Calculated properties

We ran LDA (VWN) on Sc3CuO (space group Cmcm) (+2% uniaxial strain along [100]) and found that its density of electronic states g(E) within roughly 0.2 eV on either side of the Fermi level is 0.908 states/eV per atom.
We ran MACE-MPA-0 (machine-learned potential) on Hf2TiWAlN5 (space group Imm2, No. 44) and found that its enthalpy of formation is -1.25 eV atom⁻¹.
When YKCs2Br6 (space group P4/mmm, No. 123) (P4/mmm ordering, 67% unlike pairs) is calculated with PBE0 (remark: doubtful: it includes the strain energy of another functional's geometry), the relative energy vs. Fm-3m ordering is 48.90 meV per atom.
When Pd6MnTa (space group P4/mmm, No. 123) is calculated with DFT (r2SCAN), the magnetic moment is 0.58 μ_B/atom.